Calculations on an O atom (bonded to 2 In and 1 Zn; 2.86 Å from the defect) at an O vacancy holding one H (charge -1; as H on metal; the missing O was bonded to 3 In; nearest metals In at 1.8 Å, In at 2.3 Å, In at 2.5 Å, Zn at 2.9 Å and Ga at 3.0 Å) in amorphous oxide with a metal composition of In:Ga:Zn = 2:3:1 with r2SCAN meta-GGA (remark: not checked against measurements; a learned potential made the glass; metals trap two of the electrons, and in HSE06 such forms are almost never as stable as charge +1; without the cell's charged background, about 0.2 eV higher per unit of positive charge; with the core hole its sign may differ) yield an initial-state contribution to the O 1s binding energy shift from the average over O atoms in the defect-free film of -0.07 eV and an initial-state chemical shift of the O 1s XPS binding energy from the same atom's defect-free value of 0.35 eV. Calculations on adsorbed Al(C<sub>2</sub>H<sub>5</sub>)<sub>2</sub>Cl on Al-terminated θ-CuAl<sub>2</sub>(001) with optB88-vdW//rev-vdW-DF2 (remark: the same calculation in rev-vdW-DF2 missed its lab check on binding energies) yield a harmonic-oscillator adsorption free energy at 10 Pa, 200 °C of -0.27 eV, a harmonic-oscillator adsorption free energy at 10 Pa, 300 °C of -0.01 eV and a harmonic-oscillator adsorption free energy at 10 Pa, 400 °C of 0.25 eV. Calculations on Sr on Si's site in HfSiO4 [I41/amd] with DD-RSH-CAM (remark: this charge state isn't settled) yield a shortest Sr–O bond length, q = +1 of 2.23 Å, an off-centre displacement of the Sr atom at charge +1 of 0.78 Å, a shortest Sr–O bond length, q = 0 of 2.17 Å, an off-centre displacement of the Sr atom at charge 0 of 0.77 Å, a shortest Sr–O bond length, q = -2 of 2.15 Å and an off-centre displacement of the Sr atom at charge -2 of 0.69 Å. With LC-ωPBE-D3(BJ)/SMD//B3LYP-D4, we obtain for aqueous H<sub>2</sub>O<sub>2</sub>/F⁻ oxidation of the Si-H bond of SiF<sub>3</sub>-H (stepwise oxidation mechanism, with 3 additional explicit waters, etchant as a preformed complex at 1 M) (remark: this method missed its lab check) a Gibbs energy of the fourth transition state relative to the separated reactants, Si-F forms and H transfer, 25 °C of 20.4 kJ/mol, a ΔG(INT4) vs. separated reactants (adduct, 25 °C) of 13.2 kJ/mol, a Gibbs energy of the fifth transition state relative to the separated reactants (H-O forms, Si-H breaks and O-O breaks, 25 °C) of 59.1 kJ/mol and a product-complex free energy at 25 °C, referenced to the free reactants of -483.4 kJ/mol. With HSE06 ΔSCF on r2SCAN geometries, we obtain for F at an interstitial site adjacent to Sn on a lattice site (F<sub>i</sub>–Sn<sub>Ge</sub>) in Ge (at the measured lattice, charge +1, atom: Sn with 1 F at 2.08 Å and 3 Ge at 2.55 to 2.57 Å, part of the defect) (remark: such values missed their lab check, which had only other elements; one k-point can split like atoms by about 0.3 eV) a Sn 3d BE shift referenced to the tin-on-germanium defect with charge 0 of 0.86 eV. With HSE06-D3(BJ)//r2SCAN+rVV10, we obtain for the ligand transfer F* + GeCl4 → Cl* + GeFCl3, which hands Cl to a top Ga atom (originally bonded to 5 F) on fivefold site of GaF<sub>3</sub>(01-12) (surface unit cell of 2.01 nm²) (remark: r2SCAN+rVV10 missed its lab check on barriers) an activation energy E<sub>a</sub>, referenced to the adsorbed state of 0.30 eV, a relative energy of the transition state, with the separated reactants as zero of -0.38 eV and an E<sub>TS</sub> − E<sub>products</sub>(ads) of 0.21 eV. With DFT (PBEsol), we obtain for the band of the bend of OH bonded to three Al (the lower in wavenumber of 2 such; 3 modes per cell) at the reacting site before the step O-H* + SiMe3(NMe2) → O-SiMe3* + HNMe2 on hydroxylated α-Al<sub>2</sub>O<sub>3</sub>(1-102) surface with 4.1 terminal and 4.1 bridging OH groups per nm² (1.2 nm² supercell) (remark: such values missed their lab check in r2SCAN+rVV10) a harmonic vibrational frequency (intensity-weighted average) of 1146 cm-1. Calculations on the reaction MoF6 → MoF5* + F* (dissociative adsorption) on uncovered Cu(111) surface (surface cell area 0.88 nm²) with transition-state theory on rev-vdW-DF2//r2SCAN+rVV10 (remark: r2SCAN+rVV10 missed its lab check on barriers; a higher saddle may lie on the way; its electronic state is in doubt; the path was followed in a higher electronic state) yield a log₁₀ of the rate of crossing the barrier from the gas, per free site, in s⁻¹, at p = 1 Torr and T = 100 °C of -3.6, a log₁₀ of the rate of crossing the barrier from the gas, per free site, in s⁻¹, at p = 1 Torr and T = 200 °C of -2.5, a log₁₀ of the rate of crossing the barrier from the gas, per free site, in s⁻¹, at p = 1 Torr and T = 300 °C of -1.8, a log₁₀ of the rate of crossing the barrier from the gas, per free site, in s⁻¹, at p = 1 Torr and T = 400 °C of -1.2, a log10 of the rate constant in s⁻¹ from the adsorbed state at 100 °C of -3.6 and a log10 of the rate constant in s⁻¹ from the adsorbed state at 200 °C of -0.3. Calculations on an interstitial Ni in organosilicate glass (SiCOH) with CH<sub>2</sub> making up a quarter of the inter-silicon bridges (+1 charge state, average over supercells) with DD-PBE0 on r2SCAN geometries (remark: not checked against measurements; the glass is a bond-switching model; an electronic state is unsure) yield an E<sub>m</sub> (10 Å, from lowest-energy site) of 0.91 eV. With HSE06 hybrid DFT, we obtain for a Si dangling bond with three O back-bonds plus an added Cl atom near the interface between SiO<sub>2</sub> and Si(001), model 2 (2.6 Å from interface 1 on the amorphous SiO<sub>2</sub> side) (remark: one site in one model; its depth differs with its charge; the site was built around H, so may be tight; a lower structure may be missing; not checked against measurements) an energy required to remove Cl as a free atom with E<sub>F</sub> at the top of the Si valence band of 4.48 eV. Calculations on a Mn dopant on a Ga site adjacent to a Mg dopant on a Ga site (Mn<sub>Ga</sub>–Mg<sub>Ga</sub>) in GaN (charge 0, spin 3/2, about Cs symmetry, nucleus: Ga with 4 N at 1.93 to 2.01 Å, 3.18 Å from the atom with the most spin) with PBEsol on HSE06 geometries (remark: the isotropic part lacks core polarization) yield a gallium-69 contact hyperfine constant of 17.7 MHz and a ⁶⁹Ga anisotropic hyperfine parameter b (A∥ = a + 2b) of 1.05 MHz. Calculations on a Pt dopant on a Hf site (Pt<sub>Hf</sub>) in HfO<sub>4</sub>Zr [#7] (polar orthorhombic phase, Hf and Zr in alternate (001) planes, charge -3, spin 1/2, about C1 symmetry, nucleus: O with 1 Pt at 2.00 Å, 2 Zr at 2.04 to 2.44 Å and 1 Hf at 2.20 Å, 2.0 Å from the atom with the most spin, mean of 2 alike) with HSE06 hybrid DFT (remark: this charge is never the stable one) yield an a<sub>iso</sub>(¹⁷O) of -5.62 MHz, an axial component of the ¹⁷O hyperfine tensor, (A∥ − A<sub>iso</sub>)/2 of -2.29 MHz, a ¹⁷O quadrupole coupling constant of -4.47 MHz, an EFG asymmetry parameter η of 0.31, a Voronoi atomic spin population ρ of 0.015 electrons and a N<sub>s</sub>↑ − N<sub>s</sub>↓ in the atom's PAW sphere of 0.001 electrons. Calculations on the product complex in the Nb(CH<sub>2</sub>)(CH<sub>3</sub>)<sub>2</sub>Cl<sub>2</sub> + NH<sub>3</sub> abstraction channel of the gas-phase Nb(CH<sub>3</sub>)<sub>3</sub>Cl<sub>2</sub> + NH<sub>2</sub> reaction (spin-1/2 state) with ωB97X-D3(BJ) yield a relative entropy at 298 K and 1 bar (vs. separated reactants) of -141.3 J/(mol K), a Nb–N distance for the extra bond between the two reactants of 2.36 Å, a bond order (Mayer) of the additional Nb···N bonding interaction between the reactants of 0.40, a net charge of the first reactant fragment from Hirshfeld population analysis of -0.09 e and a net spin population (α − β) on the first reactant moiety of 0.99. With HSE06 on r2SCAN+rVV10 geometries, we obtain for a parallel bilayer of Sb2Te3 in AbCaB CaBcA stacking (anion positions in capital letters, lowest atomic plane first) (remark: not checked against measurements) a calculated E<sub>gap</sub> of 0.75 eV. With LC-ωPBE-D3(BJ)/SMD//B3LYP-D4, we obtain for aqueous-phase silicon–oxygen bond cleavage by OH⁻ in hydrogen silsesquioxane modeled as the SiH<sub>3</sub>–OSiH<sub>3</sub> cluster (3 additional explicit water molecules, 1 M etchant, associative mechanism) (remark: this method missed its lab check; the change with temperature is unreliable) a per-bond log10 TST rate (rate in s⁻¹) for 1 M etchant at T = 80 °C of 6.4. With B3LYP-D4/C-PCM, we obtain for the first transition state in the aqueous oxidation of the Si-Si bond of SiH(OSiH3)(SiH3)-SiH3 (a cluster model of silicon's native oxide) by H2O2 with NH3 (3 further explicit waters, etchant at 1 mol/L, its parts already together, multistep oxidation; at this point: Si-O forms and H transfer) a distance between the central Si and the leaving Si of 2.349 Å, an abs(ν<sub>imag</sub>) of 764 cm-1, a length of the partially formed Si-O bond of 2.482 Å and a forming bond–leaving group bond angle of 80 °. With rev-vdW-DF2//r2SCAN+rVV10, we obtain for the etch step (*O)2SiF2 + HF(g) + NH3(g) → (*O)SiF3 + *OH + NH3(g) (HF breaking the Si-O back bond, with NH3 as the proton's relay; once the site has reacted with 1 HF) on α-cristobalite SiO2(101) with 4.9 F per nm² (1.63 nm² cell) (remark: r2SCAN+rVV10 missed its lab check on barriers; a barrierless path may exist; a higher saddle may lie on the way; the saddle covers only a later part of the step; the saddle covers only part of the step) a transition-state energy relative to the adsorbed products of 0.11 eV. Calculations on a Na dopant on a Mg site (Na<sub>Mg</sub>) in MgO (spin-polarized, total moment 1 μB at charge state 0 and 0 μB at charge state -1) with HSE06 hybrid DFT (remark: from an extrapolated curve; such barriers missed their lab check, and real ones can be far lower) yield a classical hole-capture energy barrier from the crossing of the configuration-coordinate curves, initial charge -1 of 0.10 eV and a Marcus-theory energy barrier to hole capture, initial charge -1 of 0.12 eV. Calculations on HCOOH(ads) → CHOH(ads) + O(ads) on Ru(10-15) with 1.2 nm⁻² of preadsorbed 2,3-dimethylbutadiene (1.69 nm² cell, dmbd: 2,3-dimethylbutadiene) with RPBE//rev-vdW-DF2 (remark: an adsorbed state may be short-lived) yield an activation energy from the adsorbed reactant of 0.74 eV. With RPBE, we obtain for V at the Σ5 (210)[001] symmetric tilt grain boundary in bcc Mo (one solute atom per 0.89 nm²) (remark: only its sign in r2SCAN was checked against measurements; the fracture surfaces are metastable) a solute-induced change in the work of separation per solute atom in the Rice-Wang model, solute staying where cleavage leaves it (negative = embrittling) of 0.13 eV. With LAK on r2SCAN geometries, we obtain for an O atom (bonded to 3 In; 3.34 Å from the defect) at an O vacancy holding two H (charge 0; as two H on metals; the missing O was bonded to 3 In; nearest metals In at 1.8 Å, In at 2.3 Å, In at 2.4 Å, In at 3.1 Å and In at 3.3 Å) in amorphous In-Zn mixed oxide with a molar In-to-Zn ratio of 5:1 (remark: such values missed their lab check; a learned potential made the glass) an oxygen-17 quadrupolar coupling C_Q of 4.41 MHz. With DFT (PBEsol), we obtain for a 4-atom Au cluster on the bare RuAl(110) surface (energetically preferred flat adsorption geometry) a shortest intracluster Au–Au distance of 2.79 Å, a shortest bond length to surface Al of 2.56 Å, a cluster charge by Bader (QTAIM) partitioning of -1.74 e, a Hirshfeld net spin population N↑ − N↓ of the cluster of 0.0 μ_B and an energy to detach the cluster from the support with its shape held frozen (positive if bound) of 9.73 eV. With PBEsol ΔSCF on HSE06 geometries, we obtain for an N atom (bonded to 4 Ga at 1.94 to 1.96 Å; 3.2 Å from the defect's centre; 4.2 Å into the GaN from the interface at the Ga face (0001) of GaN) at an N vacancy (charge 0; spin moment 1 μB; 4.2 Å into the GaN from the interface at the Ga face (0001) of GaN) in a stack of epitaxial Al<sub>0.25</sub>Ga<sub>0.75</sub>N constrained to the in-plane lattice of its GaN(0001) substrate (remark: atoms' shifts narrowly missed their lab check; one small model of the interface; the alloy is an ordered stand-in; the mean of any spin-split line) a N 1s binding energy shift with respect to the same atom without the defect of -0.13 eV. Calculations on gaseous MoCl5(NMe3) (name: pentachloro(trimethylamine)molybdenum) with binary-encounter-Bethe (BEB) theory on G0W0 levels//ωB97X-D3(BJ) (remark: not checked against measurements) yield a total electron ionization (EI) cross-section maximum of 34.3 Å² and an electron energy at the peak of the ionisation cross section of 70 eV. Calculations on a surface Ge atom (bonded to 2 Si and Ge, and to Si of the adsorbate; 0.4 Å below the adsorbate-free surface's top heavy atom) beside reacted trisilylamine (split into SiH3 (on Ge) and H6NSi2 (on Si)) on clean Si<sub>0.5</sub>Ge<sub>0.5</sub>(100)-p(2×2) with buckled dimers (adsorption density 0.82 nm⁻²) with r2SCAN on r2SCAN+rVV10 geometries (remark: one random arrangement of the alloy; other products may be lower) yield a Bader charge on Ge in the ground state of -0.30 e and a final-state partial charge on Ge from Bader analysis, including the charge of the core hole of -0.95 e. With r2SCAN+rVV10, we obtain for an N atom (bonded to 2 C and Ga) of intact adsorbed Ga(NMe2)3 on a-InGaZnO<sub>4</sub> (6.9 OH/nm²) (adsorption density 0.86 nm⁻²) (remark: one small patch, and a learned potential made the glass; the surface is metastable, as it has a lower form; a bond of the surface opens) a d<sub>min</sub>(N–C) of 1.45 Å, a longest N–C bond of 1.46 Å, a length of the N–Ga bond of 1.88 Å and a height above the topmost non-hydrogen atom of the adsorbate-free surface of 2.2 Å. Calculations on a Ga dopant on a Sn site adjacent to a F dopant on an O site (Ga<sub>Sn</sub>–F<sub>O</sub>) in rutile O<sub>2</sub>Sn (charge +1, spin 1/2, about Cs symmetry, nucleus: Ga with 5 O at 1.89 to 2.18 Å, part of the defect, 2.18 Å from the atom with the most spin) with DD-PBE0 on HSE06 geometries yield a ⁶⁹Ga nuclear quadrupole coupling eQV_zz/h of 33.5 MHz and a Voronoi atomic spin population ρ of -0.007 electrons. Calculations on the reaction AsH3(g) + Cl* → AsH2* + HCl(g) (exchange with a surface group; the molecule's H atom bonds to the surface group's Cl atom, and the rest of the molecule stays on the surface) at a surface Ga atom on otherwise clean GaAs(001) with the c(4×4)α reconstruction (adjacent As capped with H, central dimer of the block, 1.28 nm² supercell) with transition-state theory on HSE06-D3(BJ)//r2SCAN+rVV10 (remark: not checked against measurements; a lower path may exist; the barrier may be largely the molecule's release from another site) yield a log₁₀ of the rate of crossing the barrier from the gas, per free site, in s⁻¹, at p = 1 Torr and T = 400 °C of -2.6, a log₁₀ of the rate of crossing the barrier from the gas, per free site, in s⁻¹, at p = 1 Torr and T = 550 °C of -1.5, a log₁₀ of the rate of crossing the barrier from the gas, per free site, in s⁻¹, at p = 1 Torr and T = 700 °C of -0.7, a log10 of the rate constant in s⁻¹ from the adsorbed state at 400 °C of 1.9, a log10 of the rate constant in s⁻¹ from the adsorbed state at 550 °C of 3.9 and a log10 of the rate constant in s⁻¹ from the adsorbed state at 700 °C of 5.4. Calculations on the 15 O atoms (those within 4 Å of the defect) at an O vacancy holding one H (charge -1; as H on metal; the missing O was bonded to 2 In and 1 Ga; nearest metals In at 2.0 Å, In at 2.1 Å, Ga at 2.1 Å, Zn at 2.7 Å and Zn at 3.2 Å) in amorphous oxide with a metal composition of In:Ga:Zn = 2:1:1 with r2SCAN meta-GGA (remark: not checked against measurements; a learned potential made the glass; it may ionize in a larger cell; metals trap two of the electrons, and in HSE06 such forms are almost never as stable as charge +1; without the cell's charged background, about 0.2 eV higher per unit of positive charge) yield an average initial-state O 1s core-level binding energy shift relative to the same atoms in the defect-free structure of -0.06 eV. With RPBE, we obtain for P diffusion along the coincidence interface between Ir (111) and the O-terminated (0001) face of α-quartz SiO<sub>2</sub> (13:4 supercell match, relative rotation 13.9°, with the strain (-0.4% and -0.4%) applied to SiO<sub>2</sub>) (remark: the same calculation in r2SCAN missed its lab check; an idealized interface; metastable, as the host can rebuild around the defect) a relative energy of the P interstitial or interstitialcy, referenced to the most stable P state there of 0.00 eV. Calculations on fluorine incorporated in place of oxygen in an amorphous Ga-Zn-O network (Ga-to-Zn ratio of 1 to 1) (on a threefold O site with Ga neighbors at 1.85, 1.86 and 1.87 Å in the pristine host, Fermi energy at the conduction band edge, with respect to ½F<sub>2</sub> and ½O<sub>2</sub>) with HSE06 (relaxed in HSE06) (remark: a learned potential made the glass; not checked against measurements; one site in one model; the ion has left its site, so it's more like an interstitial near a neutral vacancy; includes a lasting rearrangement of the glass) yield a charged-state formation energy (q = -1) of 0.52 eV. With DFT (PBEsol), we obtain for the band of the C-C stretch of CH bonded to two C and Ru (mixed with the bend of CH bonded to two C and Ru; the higher in wavenumber of 2 such; 2 modes per cell) at the reacting site after the step RuCp2 → Ru(C5H5)* + C5H5* on bare W(110) (1.1 nm² cell) (remark: the product may have lower forms) an average length of the stretching bonds of 1.427 Å.